formula; symmetry; theory; result
orthorhombic calcium metatantalate (CaTa2O6); Cmc21; r²SCAN; "ρ 7.28 g/cm3; formation energy with respect to competing phases 38 meV/atom; atomization energy per atom 7.15 eV/atom"
FeO(OH); Pca21; r²SCAN+rVV10; computed smallest direct gap 1.52 eV
cubic CsRb3Cl4; Im-3m; PBE0; magnetic moment per atom 0.00 μB/atom
HfBeZn; P63/mmc; r²SCAN+rVV10; V/N 14.7 Å³/atom
Hf14Sn; R-3; r²SCAN; computed energy band gap 0.00 eV
PbFeF7; Cmcm; r²SCAN+U; formation energy -2.28 eV/atom
triclinic RbBiClF6; P-1; GW (G0W0@HSE06); computed energy band gap 4.93 eV
EuAl2H8; I-4; r²SCAN; "maximum on-site magnetic moment 6.67 μ_B; saturation magnetic polarisation Js 0.59 T; energy of the lowest non-ferromagnetic order relative to the ferromagnetic state 1 meV per magnetic atom"
cubic Gd3Bi; Pm-3m; r²SCAN; "maximum on-site magnetic moment 7.82 μ_B; saturation magnetic polarisation Js 2.38 T; magnitude of the spin polarisation P at the Fermi energy 71 %; energy of the lowest non-ferromagnetic order relative to the ferromagnetic state 50.6 meV per magnetic atom"
tetragonal MnNiP; P4/mmm; r²SCAN+rVV10; magnetic moment per atom 0.00 μB/atom
orthorhombic RbMnI3; Imma; HSE; computed energy band gap 2.99 eV
rhombohedral Sr4HgSn2; R-3m; r²SCAN; "ρ 5.05 g/cm3; formation energy with respect to competing phases 6 meV/atom; atomization energy per atom 2.76 eV/atom"